Computed values

Calculations on RuAl7 [P2/m] with PBEsol yield a computed band gap of 0.0 eV.